TiTaNbAl (F-43m) by PET-OMAD-S (machine-learned potential) -> volume 17 Å³/atom
YCuAl (P-62m, no. 189) by DFT-LDA -> density of states within about 0.2 eV of the Fermi level 0.524 states/eV per atom